PBEsol gives a (100) thin film of MgHfZn (roughly 8 Å in thickness, outermost Mg sites occupied by Ca) a work function of 3.27 eV.

PET-OMat-S (machine-learned potential) predicts that WMn2Ga (space group No. 123) has an energy of formation of -0.09 eV/atom.